| Compound | Symmetry | System | Method | Remark | Result |
|---|---|---|---|---|---|
| Sn2Ag5Au5 | C2/m | Pd_Au center (next to 7 Ag, 3 Au and 2 Sn), 1 in every 15 substituted | r2SCAN+SOC | - | D(E) averaged from about 0.4 eV below to about 0.4 eV above EF 0.293 states/eV per atom |
| Hf3TiN4 | C2/m | - | HSE06 | - | D(E) averaged from about 0.4 eV below to about 0.4 eV above EF 0.298 states/eV per atom |
| orthorhombic NiGe | Pnma | (010) surface, 6.9 Å film | r2SCAN+rVV10 | - | D(E) averaged from about 0.4 eV below to about 0.4 eV above EF 0.493 states/eV per atom |
| D022 TiAl3 | I4/mmm | Mn substituting for Al (site 1 of 2), 1 in 27 | HSE06 | - | D(E) averaged from about 0.4 eV below to about 0.4 eV above EF 0.368 states/eV per atom; spin polarization around the Fermi energy 7.28 %; net magnetic moment of the simulation cell (spin only) 2.549 μ_B; maximum local spin moment 4.182 μ_B |
| Mo4CrV4 | C2/m | - | vdW-DF2 | - | D(E) averaged from about 0.4 eV below to about 0.4 eV above EF 0.846 states/eV per atom; mixing energy relative to V4Mo5 and V4Cr5 in the C2/m structure 21.27 meV per atom |
| Pd7MgAs2Te2 | I4/mmm | Se_Te center, 1 in every 4 substituted | r2SCAN+SOC | - | D(E) averaged from about 0.4 eV below to about 0.4 eV above EF 0.397 states/eV per atom |
| TaWS2Se2 | Pm | Br substituting for Se (site 1 of 4), 1 in 8 | r2SCAN+D3(BJ) | - | D(E) averaged from about 0.4 eV below to about 0.4 eV above EF 0.334 states/eV per atom |
| RhAgTe4 | P2/m | Cd substituting for Ag, 1 in 4 | PBEsol | - | D(E) averaged from about 0.4 eV below to about 0.4 eV above EF 0.430 states/eV per atom |
| Cr3Si-type AlMo3 | - | Ti_Al center, 1 in every 8 substituted | HSE06 | - | D(E) averaged from about 0.4 eV below to about 0.4 eV above EF 0.380 states/eV per atom |
| ZnMoZrHf | P4mm | neutral V_Zn center, 32-atom supercell | r2SCAN | - | D(E) averaged from about 0.4 eV below to about 0.4 eV above EF 0.823 states/eV per atom |
| Cu2GeSTe2 | Cm | - | vdW-DF-cx | - | D(E) averaged from about 0.4 eV below to about 0.4 eV above EF 0.314 states/eV per atom |
| Cu4PtTa | F-43m | Ni_Cu center, dopant: Ni, 6.25% | HSE06 | doubtful: the average over energy may be far from the value at the Fermi level itself, and can even change the other way | D(E) averaged from about 0.4 eV below to about 0.4 eV above EF 0.340 states/eV per atom |
| Ga6IrBa | P4/mmm | La_Ba center, 1 in every 4 substituted | rMS-RPBEl | - | D(E) averaged from about 0.4 eV below to about 0.4 eV above EF 0.377 states/eV per atom |
| Sc3PTe | P21/m | - | mBEEF | - | D(E) averaged from about 0.4 eV below to about 0.4 eV above EF 0.729 states/eV per atom |
| Mo4W3HfN8 | Pm | - | TM | - | D(E) averaged from about 0.4 eV below to about 0.4 eV above EF 0.371 states/eV per atom |
| GeSiC3 | R-3m | P_Si center, 1 in every 8 substituted | PBEsol | - | D(E) averaged from about 0.4 eV below to about 0.4 eV above EF 0.080 states/eV per atom |
| Cu13Au3 | Amm2 | Pt_Au center (next to 2 Au and 10 Cu), 1 in every 6 substituted | HISS | - | D(E) averaged from about 0.4 eV below to about 0.4 eV above EF 0.214 states/eV per atom |
| VNbC | P3m1 | Ge_C center (next to 6 V), 1 in every 12 substituted | PBEsol | - | D(E) averaged from about 0.4 eV below to about 0.4 eV above EF 0.680 states/eV per atom |
| L21 AlRu2Nb | - | - | LDA | - | D(E) averaged from about 0.4 eV below to about 0.4 eV above EF 0.133 states/eV per atom |
| MgRu2B2 | P4/mbm | Pt substituting for Ru, 1 in 12 | PBEsol | - | D(E) averaged from about 0.4 eV below to about 0.4 eV above EF 0.359 states/eV per atom |
| Ga6AuPd5Mg3Ca3 | P31m | far configuration | r2SCAN+SOC | - | D(E) averaged from about 0.4 eV below to about 0.4 eV above EF 0.375 states/eV per atom |
| AgMgSb | I-4c2 | Bi_Sb center, 1 in every 8 substituted | LDA | - | D(E) averaged from about 0.4 eV below to about 0.4 eV above EF 0.142 states/eV per atom |
| Bi3Ca5O | Fmmm | Ge_Bi center (9-fold site), 1 in every 12 substituted | PBEsol | - | D(E) averaged from about 0.4 eV below to about 0.4 eV above EF 0.183 states/eV per atom |
| Pd9Mn2Y | P4/mmm | - | r2SCAN | not the ground state | D(E) averaged from about 0.4 eV below to about 0.4 eV above EF 0.706 states/eV per atom; spin polarization around the Fermi energy -12.91 %; maximum local spin moment 4.269 μ_B |
| Cu2CaO3 | Pmmn | Sr_Ca center, 1 in every 8 substituted | r2SCAN | - | D(E) averaged from about 0.4 eV below to about 0.4 eV above EF 0.267 states/eV per atom |
| Sc4CS3 | I4/mmm | - | HSE12 | - | D(E) averaged from about 0.4 eV below to about 0.4 eV above EF 0.269 states/eV per atom |
| AlZnCu2Te4 | I-42m | neutral Al_Cu center, 32-atom supercell | LDA | - | D(E) averaged from about 0.4 eV below to about 0.4 eV above EF 0.301 states/eV per atom |
| AlNiSc | P31m | neutral V_Sc center, 27-atom supercell | PBEsol | - | D(E) averaged from about 0.4 eV below to about 0.4 eV above EF 0.695 states/eV per atom |
| Cd2Re5MnGe4 | Cmmm | - | HISS | not the ground state | D(E) averaged from about 0.4 eV below to about 0.4 eV above EF 0.333 states/eV per atom; spin polarization around the Fermi energy -16.50 %; maximum local spin moment 4.268 μ_B |
| Ag3AsO4 | P-43n | Al_Ag center, dopant: Al, 16.7% | MVS | doubtful: the average over energy may be far from the value at the Fermi level itself, and can even change the other way | D(E) averaged from about 0.4 eV below to about 0.4 eV above EF 0.272 states/eV per atom |
| In2Hf6N | Fm-3m | - | PBEsol | - | D(E) averaged from about 0.4 eV below to about 0.4 eV above EF 0.802 states/eV per atom |
| BiIn2Mg | P4/mmm | neutral C_i center, 32-atom supercell | HSE06 | - | D(E) averaged from about 0.4 eV below to about 0.4 eV above EF 0.364 states/eV per atom |